Calculated properties

According to harmonic free energies on r²SCAN+rVV10//rev-vdW-DF2, an adlayer of atomic I on Si-terminated HfSi(210) (axes b < c < a) (1.07 nm² cell) (remark: not checked against measurements; rough, and ignores reactions) has a steady coverage at thermodynamic equilibrium under 10 Pa I2 at 200 °C of 6.5 per nm², a steady coverage at thermodynamic equilibrium under 10 Pa I2 at 300 °C of 6.5 per nm² and a steady coverage at thermodynamic equilibrium under 10 Pa I2 at 400 °C of 6.5 per nm².

According to HISS, regular O atom near the a-Al<sub>2</sub>O<sub>3</sub>/a-InGaZnO<sub>4</sub> interface (5.1 Å into the amorphous Al2O3 from interface 1, total charge +1, reaction: O-H → H on another O, sought towards the channel's middle) (remark: one path at one site in one model; not checked against measurements) has a forward reaction barrier of 0.69 eV, an energy of the transition state relative to the final state of 0.90 eV and a ΔE = E<sub>final</sub> − E<sub>initial</sub> of -0.21 eV.

According to r²SCAN+rVV10, Na and Sc co-doped wurtzite ZnO (4.17% and 4.17% of cation sites, respectively) (unstressed, disorder represented by a single Zn<sub>44</sub>Na<sub>2</sub>Sc<sub>2</sub>O<sub>48</sub> quasirandom cell) has an O effective coordination number of 3.9 and an average bond distance of O to its bonded neighbors of 1.972 Å.

According to optB88-vdW//r²SCAN+rVV10, the reaction O-[C4H12NSi]* + HfCl4 → O-HfCl3* + [C4H12NSi]Cl* at a full inhibitor layer of bis(dimethylamino)dimethylsilane (bound by SiMe2(NMe2)2 + H* → SiC4H12N* + C2H7N; 2.0 per nm²), less one molecule per cell, on amorphous TiO<sub>2</sub> with 4.1×10¹⁴ OH/cm² (1.46 nm² periodic slab model) (remark: not checked against measurements; a higher saddle may lie on the way; one patch of a glass that a learned potential made) has an apparent barrier (transition state vs. separated reactants) of -0.28 eV and an E<sub>a</sub> from the adsorbed state of 1.54 eV.

According to DFT (r2SCAN), migration of the nitrogen interstitial in orthorhombic TiSi (titanium monosilicide) (No. 62) (highest TS for [010] diffusion, N coordination: 1 Si + 2 Ti) (remark: rough, from a coarse k-mesh) has an Ω<sub>rel</sub> of 11.7 Å³.

According to RPBE//r²SCAN+rVV10, the reaction Si3H8(g) + H* → Si2H5* + SiH4(g) (exchange with a surface group; the molecule's Si atom gives one of its own H atoms to the leaving group, and takes the surface's) at a surface Si atom on Si(001)-2x1:H (2.36 nm² simulation cell) (remark: not checked against measurements) has an activation barrier from the adsorbed state of 1.71 eV, an apparent activation energy (TS relative to the separated reactants) of 2.14 eV, an E<sub>a</sub>,rev (from adsorbed products) of 1.81 eV and a max(E<sub>j</sub> − E<sub>i</sub>) over all states i and later states j of the reaction path, including the desorbed state of 2.14 eV.

According to PBE0-D3(BJ)//ωB97X-D3(BJ), the loss of one Pd atom from Pd(OH) to give OH in the gas phase (remark: not checked against measurements) has a D_0 of 2.30 eV.

At the r²SCAN-D4/SMD//B3LYP-D4 level, the aqueous reaction Si(CH3)(NH2)2(NHSiH3) + H3PO4 → Si(CH3)(NH2)2(OP(O)(OH)2) + SiH3(NH2) (undissociated molecules at 1 mol/L in pure water, no explicit solvent) (remark: checked against only a few measurements) shows a change in Gibbs energy on reaction at 25 °C of -81.2 kJ/mol.

At the r²SCAN+rVV10 level, an unsupported (110) nanosheet comprising 6 cationic layers of t-Hf<sub>0.5</sub>Zr<sub>0.5</sub>O<sub>2</sub> (P42/nmc) (hkl relative to a 3.6 Å × 3.6 Å × 5.2 Å cell, alternating Hf and Zr cation planes, each surface covered with 1 HCl per 26 Å² cell) (remark: not checked against measurements; it may have no barrier to the lower form; sensitive to the arrangement of H; only metastable; the k-mesh can miss a band edge) shows an ionization energy averaged over both surfaces of 7.21 eV, an E<sub>vac</sub> − E<sub>CBM</sub> averaged over both faces of 3.08 eV and a calculated bandgap (counting any surface states) of 4.13 eV.

At the DFT (r2SCAN) level, vacant O site near the boundary between non-crystalline SiO<sub>2</sub> and non-crystalline InGaZnO<sub>4</sub> (1.2 Å into the amorphous InGaZnO4 from interface 2, total charge +1, reaction: H in the O vacancy → the vacancy + H on a nearby anion) (remark: one path at one site in one model; the products have a lower arrangement; only H's modes are counted; not checked against measurements) shows a change in forward barrier height due to zero-point energy, for hydrogen of -0.054 eV, a ZPE correction to the forward barrier (D) of -0.038 eV, a ZPVE correction to the reverse reaction barrier with H of -0.179 eV, a ZPVE correction to the reverse reaction barrier with D of -0.127 eV, a zero-point vibrational energy (ZPVE) correction to the energy of reaction, with H of 0.125 eV and a ZPE correction to the reaction energy (D) of 0.088 eV.

According to hybrid DFT (HSE06), a near-interface N dangling bond back-bonded to two Ga and one Al for SiO<sub>2</sub> on polar Al<sub>0.25</sub>Ga<sub>0.75</sub>N faces (defect 1.1 Å deep in Al<sub>0.25</sub>Ga<sub>0.75</sub>N from SiO<sub>2</sub>/Al<sub>0.25</sub>Ga<sub>0.75</sub>N interface 2, (000-1) N face, E<sub>F</sub> − E<sub>V</sub> = 0 in Al<sub>0.25</sub>Ga<sub>0.75</sub>N, vs. molecular H<sub>2</sub>) (remark: one site in one model; not checked against measurements) has a formation energy in charge state 0, referenced to the H-passivated site of 2.70 eV and a formation energy in charge state -1, referenced to the H-passivated site of 4.45 eV.

At the r²SCAN-D4//ωB97X-D3(BJ) level, the gas-phase dissociative ionization e⁻ + AlCl(NMe2)2 → Al(NMe2)2 + Cl⁺ + 2 e⁻ (remark: not checked against measurements) shows a thermodynamic threshold energy at 0 K of 18.16 eV.

According to rev-vdW-DF2 on r²SCAN+rVV10 geometries, the reaction Si-O + H2O → Si-OH + H-O of one molecule with one Si-O bond in borosilicate glass with four B to 15 Si (modelled as Si30B8O72) (at one 1.62 Å bond picked as typical, with the attacked Si bonded to 4 O, and the leaving O to 2 Si at an angle of 136° to the bond) (remark: barely checked against measurements; the glass is a bond-switching model; probably about 0.2 eV too low, to judge by coupled cluster on molecules; the highest of 2 saddles) has a saddle-point energy (isolated molecule + pristine glass taken as zero) of 1.38 eV and an E<sub>act</sub> with respect to the molecule's most favorable state next to the bond of 1.26 eV.

According to HSE06 on r²SCAN geometries, an In atom (bonded to 5 O at 2.04 to 2.45 Å) in amorphous indium gallium zinc oxide with an atomic ratio of In:Ga:Zn = 3:1:2 (undefected host, quenched structure no. 6) (remark: such values missed their lab check, which had only other elements; a learned potential made the glass) has a quadrupole coupling constant C_Q of ¹¹⁵In of -300 MHz.

At the r²SCAN+rVV10 level, the reaction HfI4 → HfI4* (between the inhibitors) at a full inhibitor layer of ethanol (bound by EtOH → C2H5O* + ½ H2; 5.7 per nm²), less one molecule per cell, on Ru (0001), bare (1.57 nm² periodic slab model) (remark: not checked against measurements; the inhibitors move aside, over an unknown barrier; the top may be a constrained point on the way into the layer) shows an apparent barrier (transition state vs. separated reactants) of -0.52 eV.

At the PBE0-D3(BJ)//ωB97X-D3(BJ) level, S atom loss from gaseous RuS<sub>2</sub> to form RuS (remark: not checked against measurements; a ground state's spin is unsure) shows a D_0 of 3.54 eV.

At the scalar-relativistic PBE0 level, an isolated system of one neutral palladium atom and one neutral cadmium atom (lowest-energy state found, zero impact parameter, as a function of c.m. collision energy) (remark: not checked against measurements) shows a distance of closest approach r<sub>0</sub> at E = 1 eV of 2.046 Å, a distance of closest approach r<sub>0</sub> at E = 3 eV of 1.920 Å, a distance of closest approach r<sub>0</sub> at E = 10 eV of 1.717 Å, a distance of closest approach r<sub>0</sub> at E = 30 eV of 1.488 Å, a distance of closest approach r<sub>0</sub> at E = 100 eV of 1.208 Å and a distance of closest approach r<sub>0</sub> at E = 300 eV of 0.950 Å.

At the r²SCAN+rVV10 level, the reaction N-GaMe2* + NH2 → N-GaMe(CH2)* + NH3 (hydrogen abstraction by a radical; following N-H* + GaMe3 → N-GaMe2* + CH4; the grafted Ga is bonded to one N and one NH2 of the surface) on GaN(10-10) surface with one NH<sub>2</sub> bonded to each topmost Ga atom and one H to each topmost N atom (computational cell spanning 0.99 nm^2) shows a ZPE contribution to E<sub>a</sub> (from the adsorbed state) of -0.04 eV, a zero-point vibrational energy (ZPVE) correction to the transition state energy with respect to the isolated reactants of -0.01 eV and a zero-point energy correction to the reaction energy (separated reactants to separated products) of 0.05 eV.

According to r²SCAN+rVV10//rev-vdW-DF2, dissociation of adsorbed SiCl<sub>3</sub> into SiCl<sub>2</sub>* and Cl* on Si-terminated CoSi<sub>2</sub>(111) (remark: the same calculation in rev-vdW-DF2 missed its lab check) has an activation energy from the adsorbed reactant of 0.31 eV.

According to ωB97M-V//ωB97X-D3(BJ), the gas-phase dissociative electron attachment e⁻ + AsO2 → AsO + O⁻ (remark: not checked against measurements) has a thermodynamic threshold energy at 0 K of 2.04 eV.

According to ωB97M-V/C-PCM//B3LYP-D4, the acid hydrolysis of the Si-N bond in the silicon oxynitride cluster model Si(OSiH<sub>3</sub>)<sub>2</sub>(OH)-NHSiH<sub>3</sub> by aqueous H<sub>3</sub>O⁺ (extra explicit waters: 3, etchant: 1 M, mechanism: associative) (remark: this method missed its lab check; ωB97M-V's Si-N barriers are far below those from measured etch rates) has a Δ‡G at 25 °C (greatest increase from the reactants or any preceding local minimum) of 43.8 kJ/mol and a log₁₀(k<sub>TST</sub>/s⁻¹) per bond (25 °C, [etchant] = 1 M) of 5.1.

At the a collision-limit estimate on ωB97M-V//PBE0-D3(BJ) level, the gas-phase reaction CoCl2(CO) → CoCl2 + CO (remark: not checked against measurements; a ground state's spin is unsure; at the collision or kT/h limit) shows an upper-bound log10 k(p→∞) at 300 °C, with k in s⁻¹ of 13.1 and an upper-bound log10 k(p→∞) at 400 °C, with k in s⁻¹ of 13.1.

At the HSE06 on r²SCAN geometries level, a Zn atom (bonded to 4 O at 1.95 to 2.11 Å) in amorphous Ga-Zn oxide (Ga:Zn = 2:1) (defect-free, quenched sample 2) (remark: such values missed their lab check; a learned potential made the glass) shows a ⁶⁷Zn quadrupolar coupling constant C_Q of 24.3 MHz.

According to DFT (r2SCAN), manganese at the Σ5 (210)[001] symmetric tilt grain boundary in fcc copper (Cu-site substitution at the loosest site, GB area per solute 0.86 nm²) (remark: this method missed its lab check) has an energy change on moving the solute from a substitutional site in bulk Cu to the segregation site of -0.30 eV.

At the ωB97X-D3(BJ) level, gaseous CI4⁺ (doublet, rearranged, cation of: tetraiodomethane) shows a shortest d(C–I) of 2.091 Å.

According to r²SCAN+rVV10//rev-vdW-DF2, the surface reaction SiCl<sub>3</sub>_ads → SiCl<sub>2</sub>_ads + Cl_ads on single-crystal W(110) (remark: the same calculation in rev-vdW-DF2 missed its lab check) has an activation energy from the adsorbed reactant of 0.06 eV.

According to scalar-relativistic ωB97M-V, an isolated system of one neutral calcium atom and one neutral niobium atom (lowest-energy state found, zero impact parameter, as a function of c.m. collision energy) (remark: not checked against measurements) has a distance of closest approach r<sub>0</sub> at E = 1000 eV of 0.567 Å and a distance of closest approach r<sub>0</sub> at E = 3000 eV of 0.3884 Å.

At the DFT (r2SCAN) level, the germanium-nitrogen pair (Ge<sub>Al</sub>–N<sub>i</sub>) in AlN (aluminum nitride) (lowest formation energy configuration for each q) (remark: not checked against measurements) shows a defect relaxation volume for q = 0 of 10.8 Å³, a biaxial strain coefficient of the formation energy, (001) plane, tensile strain positive, charge state q = 0 of -258 meV/%, a dE_f/dε for uniaxial stress ∥ [100] (ε > 0 in tension, q = 0, min. over orientations) of -134 meV/% and a highest slope of formation energy vs. tensile strain among defect orientations, uniaxial stress along [100], charge 0 of -7 meV/%.

According to DFT (r2SCAN), an O atom (bonded to 1 In, 1 Ga and 2 Zn; 3.85 Å from the defect) at interstitial H (charge -1; as H on metal; nearest metals Zn at 1.7 Å, Zn at 1.9 Å, In at 2.2 Å, Ga at 2.7 Å and Ga at 3.1 Å) in a-InGaZnO<sub>4</sub> cooled at a rate of 3 × 10¹² K/s (remark: not checked against measurements; a learned potential made the glass; usually not the lowest form at this charge; includes a lasting rearrangement of the glass; without the cell's charged background, about 0.2 eV higher per unit of positive charge; with the core hole its sign may differ) has an initial-state ΔBE(O 1s) vs. the O mean in the defect-free film of 0.39 eV and a defect-induced initial-state shift in the O 1s binding energy of the same atom of -0.15 eV.

At the optB88-vdW//rev-vdW-DF2 level, the reaction (Cp)* → cyclo[CCHCHCHCH]* + H* on Ru/Si-terminated CsCl-type RuSi(110) (remark: not checked against measurements) shows a surface reaction energy ΔE, each adsorbate in its own cell of 0.30 eV.

According to PBEsol on r²SCAN geometries, the model's 4 N atoms bonded to four Ti in the electrode in a stack of monoclinic HfO2(010) between TiN(001) electrodes with 7.5 more O per nm² (remark: atoms' shifts narrowly missed their lab check; one small model of the interface) has an average N 1s core-level shift in the initial-state approximation, relative to the mean binding energy inside the electrode of -0.98 eV, a lowest N 1s binding energy shift without final-state screening, with zero at the mean line in the electrode interior of -1.07 eV and a maximum initial-state N 1s core-level shift relative to the mean line inside the electrode of -0.89 eV.

At the DFT (PBEsol) level, a 6-atom Ir cluster on bare RuAl(110) (unreacted with the surface) (remark: the same calculation in r2SCAN+rVV10 missed its lab check; a larger cell may hold a lower, longer shape) shows an energy of the heaped or upright form less the flat-lying form of 1.12 eV.